Simulation summary

At the DFT-PBE level, orthorhombic Nb$_2$O$_5$ (niobia) (space group #55) shows an energy relative to the I4/mmm phase of -71.20 meV atom⁻¹.